{"formula": "Se3SnTeZr", "sg": "P21/m, monoclinic", "xc": "PBE+D3(BJ)", "V/N [Å3/atom]": 27}
{"formula": "W2Hf2S5Se3", "sg": "P3m1", "xc": "PBE+D3(BJ)", "formation energy per atom [eV atom⁻¹]": -1.0}